DFT results

C7H10O5 [P1] (under 3 GPa pressure) was studied in rVV10, where its wavenumber of the lowest-lying optical phonon at the Brillouin zone centre (negative if imaginary) equals 98.82 cm⁻¹.